BaSrZn2 (P4/mmm) by r2SCAN => CIE 1976 lightness 83, a* coordinate in CIELAB color space 0.00, CIELAB b* -2, metric chroma C*_ab 2
tetragonal La2MgGa3Al4 (P-4m2) by r2SCAN => CIE 1976 lightness 80, a* coordinate in CIELAB color space 0.00, CIELAB b* -2, metric chroma C*_ab 2
tetragonal Rh2ZnGa (P4/mmm) by r2SCAN => CIE 1976 lightness 76, a* coordinate in CIELAB color space -2, CIELAB b* 0.00, metric chroma C*_ab 2
orthorhombic TaNiSe3 (Ama2) by r²SCAN+rVV10 => CIE 1976 lightness 68, a* coordinate in CIELAB color space 0.00, CIELAB b* 2, metric chroma C*_ab 2
orthorhombic ZrCuAl (Imm2) by r2SCAN => CIE 1976 lightness 74, a* coordinate in CIELAB color space 0.00, CIELAB b* 5, metric chroma C*_ab 5
orthorhombic Sr3Ag3Zn8 (Immm) by r2SCAN => CIE 1976 lightness 87, a* coordinate in CIELAB color space 3, CIELAB b* 2, metric chroma C*_ab 4
rhombohedral KTiS2 (R-3m) by r2SCAN => CIE 1976 lightness 51, a* coordinate in CIELAB color space -1, CIELAB b* -8, metric chroma C*_ab 8
orthorhombic SrPtCuIn5 (Imm2) by r2SCAN => CIE 1976 lightness 86, a* coordinate in CIELAB color space 0.00, CIELAB b* 4, metric chroma C*_ab 4
tetragonal BaMgSn (P4/nmm) by r2SCAN => CIE 1976 lightness 77, a* coordinate in CIELAB color space 0.00, CIELAB b* 5, metric chroma C*_ab 5
monoclinic LaYIrGe2 (C2/m) by r2SCAN => CIE 1976 lightness 72, a* coordinate in CIELAB color space 2, CIELAB b* 2, metric chroma C*_ab 3
hexagonal Ca3PtSn3Ge2 (P-62m) by r2SCAN => CIE 1976 lightness 79, a* coordinate in CIELAB color space 2, CIELAB b* 2, metric chroma C*_ab 3
VNi2PdPt (P21/m) by r2SCAN => CIE 1976 lightness 87, a* coordinate in CIELAB color space -1, CIELAB b* 1, metric chroma C*_ab 1
orthorhombic ordered Zr0.5Ti0.5 (Pmma) by r2SCAN => CIE 1976 lightness 83, a* coordinate in CIELAB color space -3, CIELAB b* 2, metric chroma C*_ab 3
orthorhombic Y2CuGe6 (Amm2) by r2SCAN => CIE 1976 lightness 83, a* coordinate in CIELAB color space 0.00, CIELAB b* 2, metric chroma C*_ab 2
tetragonal Zr2VPd (P4/mmm) by r2SCAN => CIE 1976 lightness 80, a* coordinate in CIELAB color space -3, CIELAB b* 8, metric chroma C*_ab 8
tetragonal Mg3HfIr4 (P4/mmm) by r2SCAN => CIE 1976 lightness 82, a* coordinate in CIELAB color space -4, CIELAB b* 8, metric chroma C*_ab 9
tetragonal SrRhCuAs2 (I-4m2) by r2SCAN => CIE 1976 lightness 71, a* coordinate in CIELAB color space 8, CIELAB b* 11, metric chroma C*_ab 13
orthorhombic Y6Cu5Ag (Cmmm) by r2SCAN => CIE 1976 lightness 69, a* coordinate in CIELAB color space 4, CIELAB b* 6, metric chroma C*_ab 7
Cu2HfGa (P63/mmc) by r2SCAN => CIE 1976 lightness 77, a* coordinate in CIELAB color space 0.00, CIELAB b* 0.00, metric chroma C*_ab 1
rhombohedral Li2SrCu2As2 (R-3m) by r2SCAN => CIE 1976 lightness 68, a* coordinate in CIELAB color space 1, CIELAB b* 1, metric chroma C*_ab 1
Y2RhSi3 (P6/mmm) by r2SCAN => CIE 1976 lightness 75, a* coordinate in CIELAB color space 0.00, CIELAB b* 7, metric chroma C*_ab 7
Ca5Ag5Zn2 (C2/m) by r2SCAN => CIE 1976 lightness 88, a* coordinate in CIELAB color space 1, CIELAB b* 3, metric chroma C*_ab 3
orthorhombic Sr3Mg4Si4 (Immm) by r2SCAN => CIE 1976 lightness 78, a* coordinate in CIELAB color space -2, CIELAB b* -6, metric chroma C*_ab 6
tetragonal Ru2NbSn (I4/mmm) by r2SCAN => CIE 1976 lightness 79, a* coordinate in CIELAB color space 0.00, CIELAB b* -4, metric chroma C*_ab 4
Zr2Fe (I4/mcm) by r2SCAN => CIE 1976 lightness 81, a* coordinate in CIELAB color space 0.00, CIELAB b* 3, metric chroma C*_ab 3
orthorhombic PtGe by r2SCAN => CIE 1976 lightness 76, a* coordinate in CIELAB color space -1, CIELAB b* -4, metric chroma C*_ab 4
CaMg8Rh4 (I4/mmm) by r2SCAN => CIE 1976 lightness 79, a* coordinate in CIELAB color space -1, CIELAB b* 8, metric chroma C*_ab 8
rhombohedral ScMgB (R-3m) by r2SCAN => CIE 1976 lightness 83, a* coordinate in CIELAB color space -4, CIELAB b* 6, metric chroma C*_ab 8
monoclinic La6P2NS3 (C2/m) by r²SCAN+rVV10 => CIE 1976 lightness 49, a* coordinate in CIELAB color space -10, CIELAB b* -14, metric chroma C*_ab 17
tetragonal SrPd2As2 (I4/mmm) by r2SCAN => CIE 1976 lightness 74, a* coordinate in CIELAB color space 6, CIELAB b* 1, metric chroma C*_ab 6
monoclinic La4Pt2Cu5 (P2/m) by r2SCAN => CIE 1976 lightness 75, a* coordinate in CIELAB color space 2, CIELAB b* 2, metric chroma C*_ab 3
cubic Pu3Al (Pm-3m) by r2SCAN => CIE 1976 lightness 81, a* coordinate in CIELAB color space 1, CIELAB b* -1, metric chroma C*_ab 1